Computed values

We ran vdW-DF-cx on Ta7NbN6 [C2/m] (remark: doubtful: it includes the strain energy of another functional's geometry) and found that its energy relative to the composition-weighted average of Nb4N3 and Ta4N3 in their I4/mmm forms is 1.713 meV per atom.